First-principles data

LiFeNb2O6 [Pmm2], at 8 GPa
functional: HSE
calculated electronic band gap: 0.00 eV

MoSSe [P3̄m1]
functional: GFN1-xTB (tight binding)
remark: doubtful: it relaxed to a cell whose proportions differ from the given one's by over 8%
volume: 19.1 Å3/atom

Fe5Si3 [P63/mcm]
functional: RPBE
calculated electronic band gap: 0.00 eV
measured: band gap 0 eV (metallic, no gap)

ordered AlSe₀.₅S₀.₅, two-dimensional crystal, in-plane ε_xx = ε_yy = +3%
functional: GGA-PBEsol
E_strain: 15.14 meV per atom
mean normal membrane stress (tension positive): 2.689 N/m

HfTa2Nb2N5 [I4mm], +1.5% biaxial strain in the (001) plane, other dimensions held
functional: GGA-PBE
average in-plane stress (tensile positive): 11.13 GPa

GeSb₂Te₄ [R3m], +5.4% [11̄00]/[112̄0] shear strain
functional: LDA
E_strain: 8.777 meV per atom
σ_shear: 1.653 GPa

HfZrS₂Se₂ [Cm]
functional: HSE
calculated electronic band gap: 1.15 eV

RuCo₂Ni [P4/mmm]
functional: WC
magnetic moment: 1.01 μ_B/atom

CoCu [P2/m]
functional: GGA-PBE
magnetic moment: 0.80 μ_B/atom

Ba3AlAs3 [Cmce], +1.5% biaxial strain in the (001) plane
functional: GGA-PBEsol
electron band mass: 0.63 mₑ

ZnFeO₂ [P4/mmm], lattice parameters set to CdFeO₂ values
functional: GGA-PBEsol
magnetic moment: 0.82 μ_B/atom

BaSrTi₂O₆ [Pm]
functional: vdW-DF-C09
volume: 12.3 Å3/atom

hexagonal BN, uniaxial strain ε = -0.75% along [0001]
functional: rev-vdW-DF2
strain averaged over the two transverse directions: -0.002 %

NaMgAs [P4/nmm]
functional: GW (G0W0 from LDA)
calculated electronic band gap: 1.62 eV

ordered GaSe₀.₅S₀.₅, two-dimensional crystal
functional: MACE-MPA-0 (machine-learned potential)
formation energy: -0.55 eV per atom

WMoN2 [Imm2], +1% uniaxial strain along [010]
functional: GGA-PBEsol
maximum distance from N to its first-shell neighbors: 2.184 Å
strain averaged over the two transverse directions: -0.278 %